First-principles data

- clean β-Ga2O3(010) slab, surface O atom (bonded to 2 Ga, and to Al of the adsorbate; 0.4 Å above the adsorbate-free surface's top heavy atom) beside reacted AlEt3 (split into C4H10Al (on Ga and O) and C2H5 (on Ga)), adsorbed at a surface density of 0.73 × 10¹⁴ per cm²: r2SCAN ΔSCF on r2SCAN+rVV10 geometries (remark: its lab check passed, but had no case like this; the surface is metastable, as it has a lower form; other products may be lower) BE(O 1s) relative to E_vac of the surface prior to adsorption (single-line experimental calibration) 537.74 eV, O 1s binding energy shift relative to the substrate peak 1.40 eV, ΔBE_initial(O 1s) vs. substrate peak 1.33 eV, relaxation contribution to the O 1s chemical shift with respect to the substrate peak 0.07 eV
- hydroxylated α-Al2O3(0001) surface with 15.3 bridging OH groups per nm², surface O atom (bonded to H and 2 Al, and to Hf of the adsorbate; level with the adsorbate-free surface's top heavy atom) beside the adsorbed product of the step O-H* + O-Hf(OH)3* → (O)2Hf(OH)2* + H2O (earlier: HfCl4 binds at O-H and loses Cl as HCl, then H2O replaces the grafted group's Cl with OH, releasing HCl (three times)), adsorbed at a surface density of 0.73 × 10¹⁴ per cm²: HSE06 ΔSCF on r2SCAN+rVV10 geometries (remark: its lab check passed, but had no case like this; the product may have lower forms) BE(O 1s) relative to E_vac of the surface prior to adsorption (single-line experimental calibration) 536.38 eV, O 1s binding energy shift relative to the substrate peak 2.22 eV
- α-cristobalite SiO2(101) surface with 4.9 single silanol groups per nm², O atom (in ClH2NOV; bonded to V; accepting 2 H bonds from O) of the adsorbed product of the step O-VOCl2* + NH3 → O-VOCl(NH2)* + HCl (earlier: VOCl3 binds at O-H and loses Cl as HCl), adsorbed at a surface density of 0.61 × 10¹⁴ per cm²: HSE06 ΔSCF on r2SCAN+rVV10 geometries (remark: its lab check passed, but had no case like this; the product may have lower forms) BE(O 1s) relative to E_vac of the surface prior to adsorption (single-line experimental calibration) 537.41 eV, O 1s binding energy shift relative to the substrate peak -0.54 eV
- bare m-HfO2(-111) surface, O atom (in C11H10Co2O5; bonded to C, and to Hf of the surface; one of 2 alike) of the adsorbed product of the step CCTBA → CO* + C11H10Co2O5* (CCTBA dissociates at its Co-C bond), adsorbed at a surface density of 0.76 × 10¹⁴ per cm²: r2SCAN ΔSCF on r2SCAN+rVV10 geometries (remark: its lab check passed, but had no case like this; the product may have lower forms; less sure, as electrons probably drifted into a level that the hole pulls down) BE(O 1s) relative to E_vac of the surface prior to adsorption (single-line experimental calibration) 538.99 eV, O 1s binding energy shift relative to the substrate peak 3.51 eV, relaxation contribution to the O 1s chemical shift with respect to the substrate peak 0.53 eV
- bare monoclinic ZrO2(-111), O atom (bonded to O, and to O of the surface) of intact adsorbed O3, coverage 0.75 per nm²: r2SCAN ΔSCF on r2SCAN+rVV10 geometries (remark: its lab check passed, but had no case like this; less sure, as electrons probably drifted into a level that the hole pulls down) BE(O 1s) relative to E_vac of the surface prior to adsorption (single-line experimental calibration) 539.93 eV, O 1s binding energy shift relative to the substrate peak 4.78 eV, relaxation contribution to the O 1s chemical shift with respect to the substrate peak 0.57 eV
- hydroxylated wurtzite ZnO(0001), with 5.6 bridging OH per nm², surface O atom (bonded to H and Zn, and to Sn of the adsorbate; donating an H bond to O; 0.6 Å above the adsorbate-free surface's top heavy atom) beside the adsorbed product of the step O-H* + Sn(tBu)(NMe2)3 → O-Sn(tBu)(NMe2)2* + HNMe2, coverage 0.92 per nm²: HSE06 ΔSCF on r2SCAN+rVV10 geometries (remark: its lab check passed, but had no case like this; the slab has an unscreened polarization field; the slab's own field lowers the top's lines by roughly 0.2 eV against the substrate's; the product may have lower forms) BE(O 1s) relative to E_vac of the surface prior to adsorption (single-line experimental calibration) 534.29 eV, O 1s binding energy shift relative to the substrate peak 1.17 eV
- Ta2O5 (amorphous, 4.7 surface OH per nm²), surface O atom (bonded to H and Ta, and to Hf of the adsorbate; 0.9 Å below the adsorbate-free surface's top heavy atom) beside the adsorbed product of the step O-H* + O-Hf(NEtMe)3* → (O)2Hf(NEtMe)2* + HNEtMe (earlier: Hf(NEtMe)4 binds at O-H and loses NEtMe as HNEtMe), adsorbed at a surface density of 0.79 × 10¹⁴ per cm²: r2SCAN ΔSCF on r2SCAN+rVV10 geometries (remark: its lab check passed, but had no case like this; one small patch, and a learned potential made the glass; the surface is metastable, as it has a lower form; the product may have lower forms) BE(O 1s) relative to E_vac of the surface prior to adsorption (single-line experimental calibration) 536.69 eV, O 1s binding energy shift relative to the substrate peak 1.46 eV, ΔBE_initial(O 1s) vs. substrate peak 0.35 eV, relaxation contribution to the O 1s chemical shift with respect to the substrate peak 1.11 eV
- clean (101) face of TiO2 in the anatase structure, O atom (bonded to C, and to Ti of the surface; accepting an H bond from O) of intact adsorbed acetylacetone (enol), adsorbed at a surface density of 0.86 × 10¹⁴ per cm²: r2SCAN ΔSCF on r2SCAN+rVV10 geometries BE(O 1s) relative to E_vac of the surface prior to adsorption (single-line experimental calibration) 537.70 eV, O 1s binding energy shift relative to the substrate peak 2.12 eV, ΔBE_initial(O 1s) vs. substrate peak 0.85 eV, relaxation contribution to the O 1s chemical shift with respect to the substrate peak 1.27 eV